dissociative electron capture by gaseous MoOCl(NH2) to give MoO(NH2) + Cl⁻ by ωB97M-V//ωB97X-D3(BJ) (remark: not checked against measurements; a ground state's spin is unsure) => E_th (thermochemical, 0 K) 0.87 eV
low quartz (SiO2), interstitial C (C_i), charge 0, atom: Si with 3 O at 1.61 Å and 1 C at 1.87 Å, 1.9 Å from the defect by r2SCAN meta-GGA => Si Bader charge q (ground state) 3.11 e, change in Si Bader charge relative to the perfect crystal -0.12 e
hydroxylated monoclinic HfO2(-111) surface (2.3 terminal OH/nm², 2.3 bridging OH/nm²), C atom (in C9H17HfN2O3; bonded to 2 H, N and O) of the adsorbed product of the step O-Hf(C5H5)(NMe2)2* + O3 → O-Hf(C5H5)(NMe2)(NMeCH2-OOOH)* (earlier: HfCp(NMe2)3 binds at O-H and loses NMe2 as HNMe2), areal coverage of 0.76 per square nanometer by HSE06 ΔSCF on r2SCAN+rVV10 geometries (remark: not checked against measurements; the product may have lower forms) => C 1s binding energy shift vs. C bound to 3 H and N in HfCp(NMe2)3 vapor 1.43 eV
am-Ga2O3, Ga atom (bonded to 4 O; 2.62 Å from the defect) at interstitial H (charge -1; as a hydroxyl; nearest metals Ga at 2.4 Å, Ga at 2.5 Å, Ga at 2.5 Å, Ga at 2.6 Å and Ga at 2.9 Å) by LAK on r2SCAN geometries (remark: such values missed their lab check; a learned potential made the glass; metals trap two of the electrons, and in HSE06 such forms are almost never as stable as charge +1) => gallium-71 quadrupolar coupling C_Q 21.5 MHz
W (space group Im-3m), randomly placed Si atoms on W sites, 6.0 per 100 lattice sites by DFT (PBEsol) => typical nearest-neighbor distance d(Si–Si) 3.30 Å, typical d_NN(Si→W) 2.68 Å, typical nearest-neighbor distance d(W–W) 2.70 Å
hexagonal BN, Cd replacing B (Cd_B) by DD-RSH-CAM (remark: this charge state isn't settled) => nearest-neighbour Cd–N distance, charge state -2 2.11 Å, distance of the Cd atom from the lattice site, charge -2 1.06 Å, nearest-neighbour Cd–N distance, charge state -3 2.16 Å, distance of the Cd atom from the lattice site, charge -3 1.07 Å
free pair of neutral argon and scandium atoms, best candidate found for the electronic ground state by scalar-relativistic r2SCAN => energy difference ΔE between the second-lowest and lowest electronic configurations found at a separation of 2.8 Å 0.08 eV, energy difference ΔE between the second-lowest and lowest electronic configurations found at a separation of 3 Å 0.08 eV, energy difference ΔE between the second-lowest and lowest electronic configurations found at a separation of 3.25 Å 0.07 eV, energy difference ΔE between the second-lowest and lowest electronic configurations found at a separation of 3.5 Å 0.05 eV
the reaction Nb(N(CH3)2)5(g) + Si2H6(g) → NbSi2(s) + 5 CH3NCH2(g) + 11/2 H2(g) by ωB97M(2) with measured sublimation enthalpies and rev-vdW-DF2's formation energy of the solid (remark: the same calculation in ωB97M-V missed its lab check) => ΔH_r at 298 K 3.34 eV
regular Si-Si bond with added H near the interface of nitrided SiO2 on Si(001), 1.2 Å deep in Si, measured from interface 1 by HSE06 hybrid DFT (remark: one site in one model; the defect moves or rebonds away from this site; this method missed its lab check) => isotropic Si-29 hyperfine coupling constant of the atom with the largest spin density, charge state 0 -127.5 MHz
LiPd (space group P-6m2) by PBEsol + Boltzmann transport (remark: the same calculation in r2SCAN missed its lab check) => electron mean free path λ along a at 295 K, from the ρλ product and the phonon-limited resistivity 28.3 nm, c-axis electron mean free path at 295 K, ρλ/ρ_ph 33.9 nm, current-weighted electron MFP along a at 295 K 29.7 nm, electron mean free path along [001], weighted by contribution to the current, at 295 K 36.6 nm
Si, substitutional Ta atom (Ta_Si), off-centre Ta configuration with q = +1, phonon–electron scattering omitted by r2SCAN + T-matrix and Boltzmann transport (remark: this method missed its lab check on dopants that give free carriers) => κ_ph (T = 300 K, n_def = 1 × 10¹⁷ cm⁻³) 163 W/m·K, 300 K lattice thermal conductivity at a defect density of 1E18 cm-3 150 W/m·K, κ_lat(300 K) at a defect concentration of 1×10¹⁹ cm⁻³ 109 W/m·K, κ_L at 300 K with 1 × 10²⁰ defects/cm³ 46.2 W/m·K
(0001) face of SiC (4H polytype) in which every outermost silicon atom carries one hydrogen atom, O atom (in OH; bonded to H, and to Si of the surface; donating an H bond to N) of reacted N2O (split into N2 (with no bond to the surface) and OH (with H from the slab, on Si)), areal coverage of 1.02 per square nanometer by r2SCAN+rVV10 (remark: other products may be lower) => d_O-H 0.96 Å, adsorbate–surface O–Si bond length 1.64 Å, d(H···N) of the donated H-bond 2.22 Å, z coordinate relative to the highest non-hydrogen atom of the slab without adsorbate 1.6 Å